Simulation summary

1. the reaction Ti(CH3)Cl3* → Ti(CH3)Cl2* + Cl* on Al-terminated Al3Ti(110) precovered with 17.1 H per nm², 1.4 nm² cell: optB88-vdW//rev-vdW-DF2 (remark: the same calculation in rev-vdW-DF2 missed its lab check on clean surfaces' barriers; the search may have missed a lower arrangement of the layer; any barrier to entering the layer is left out) transition-state level on the energy profile, with the gas-phase reactant as zero -1.04 eV
2. CH3OH* → CH2OH* + H* on Mo(321) precovered with 3.0 (CH3)3CN/nm², 1.67 nm² of surface per periodic cell: RPBE//rev-vdW-DF2 (remark: the layer has a lower arrangement that the search missed; the layer rearranges into a higher form than its reference, and a lower one may exist; the search may have missed a lower arrangement of the layer; any barrier to entering the layer is left out) transition-state level on the energy profile, with the gas-phase reactant as zero 1.34 eV
3. the reaction RhCp(CO)2* → RhCp(CO)* + CO* on Rh(211) precovered with 7.9 NH per nm², 1.78 nm² cell: r2SCAN+rVV10//rev-vdW-DF2 (remark: the same calculation in rev-vdW-DF2 missed its lab check on clean surfaces' barriers; the barrier may be too high, as the path starts above the reactants' lowest state; the slab's lower magnetic state isn't used) transition-state level on the energy profile, with the gas-phase reactant as zero -2.67 eV, ETS(covered) − ETS(clean), both relative to the gas phase 2.53 eV
4. Al(N(CH3)2)3* → Al(N(CH3)2)2* + N(CH3)2* step on RuAl(100), Al-terminated, with a preadsorbed O layer of 16.1 atoms nm⁻², 1.61 nm² of surface per periodic cell: RPBE//rev-vdW-DF2 (remark: the surface itself rearranges; counts from the reactant's rearranged layer; the top may be too high, as its layer is in a higher form than the reactant's; may include a further rebuilding of the surface; any barrier to entering the layer is left out; only an estimate, as no saddle converged) transition-state level on the energy profile, with the gas-phase reactant as zero -0.03 eV